Computed values

r²SCAN molecular dynamics run on monoclinic HfO₂ (1̄11) slab, initially bare and then modified by exchanging O for 2 Br (3.1 per nm²), recoil ejection of HfBr2 from the surface, outward-normal kick to the whole HfBr₂ group incl. shared ligands, 4 Hf-O and 3 Br-Hf bonds to the surface, Hf 2.50 Å below the highest atom, 1.31 nm² cell, 0 K (remark: not checked against measurements; it probably comes clear as an ion, and the cost of making it neutral is counted) finished: outward E_kin of HfBr₃O after escape (estimate for 30.62 eV recoil) = 0.96 eV
B3LYP-D4/C-PCM run on intermediate in the aqueous cleavage of the Ge-O bond of Ge(OH)3-OSiH3 (a cluster model of SiGe's oxide) by F⁻, 1 further explicit water, etchant at 1 mol/L, associative path; at this point: adduct finished: d(Ge–O) for the bond to the leaving group = 1.881 Å, length of the new Ge-F bond = 1.883 Å, angle subtended at the central atom by the added group and the leaving group = 179 °
ωB97X-D3(BJ) run on product complex (PC) for the ligand exchange GaF₃(g) + GeH₄(g) → GaHF₂(g) + GeH₃F(g), spin singlet finished: ΔS with respect to the free reactants at 298 K and 1 bar = -120.8 J/(mol K), Hirshfeld charge of the first reactant fragment = -0.27 e
DFT-r2SCAN run on rearranged form of amorphous Al2O3 with OH, then modified (added HF: 5.4 per nm²), recoil ejection of H2O from the surface, kick along the outward normal to the group H2O as a whole, which has no covalent bonds to the surface and whose O lies 0.96 Å below the highest atom, 1.11 nm² cell at 0 K (remark: a learned potential made the glass) finished: mean O–H bond distance within the group prior to the kick = 0.97 Å, O-H distance at its nearest contact with the surface (before the kick) = 1.51 Å, group Bader charge q_Bader before recoil = 0.05 e, net Bader charge of the kicked oxygen atom prior to recoil = -1.36 e
r²SCAN+rVV10 run on clean Ge(001) 2×1, reaction In(CH3)3(g) → In(CH3)2* + CH3* (dissociative adsorption; the two halves go to the two atoms of one dimer) at whichever two nearby dimer atoms give the lowest path (bare Ge and bare Ge), 2.56 nm² simulation cell (remark: this method missed its lab check on barriers; no saddle was found) finished: barrier height with respect to the start of the path = 0.00 eV
PBEsol on HSE06 geometries run on α-quartz silica (P3₂21), complex formed by a S substitutional on O and the O self-interstitial (S_O–Oᵢ), charge +1, spin 1/2, about C1 symmetry, nucleus: Si with 4 O at 1.58 to 1.69 Å, 2.82 Å from the atom with the most spin (remark: the isotropic part lacks core polarization) finished: isotropic hyperfine interaction with the ²⁹Si nucleus = 3.83 MHz, A_dip(²⁹Si) (A∥ = A_iso + 2A_dip) = -0.95 MHz
HSE06 ΔSCF on r²SCAN geometries run on amorphous In₂O₃, O atom (of a hydroxyl; neighbours In at 2.23 Å (which has 5 O), In at 2.31 Å (5 O), In at 2.38 Å (5 O); H at 0.980 Å; 0.98 Å from the defect) at interstitial H (charge +1; as a hydroxyl; nearest metals In at 2.6 Å, In at 2.7 Å, In at 2.8 Å, In at 2.9 Å and In at 2.9 Å) (remark: a learned potential made the glass; without the cell's charged background, about 0.2 eV higher per unit of positive charge) finished: O 1s core-level shift (CLS) from the mean O binding energy in the pristine film = 1.59 eV
DFT-PBEsol run on Mo (molybdenum) (Im3̄m), ordered alloy formed by replacing 1 out of every 16 Mo atoms with P, neutral Mo₁₅P supercell, space group Pm-3m finished: lattice constant a_avg expressed for the parent unit cell = 3.113 Å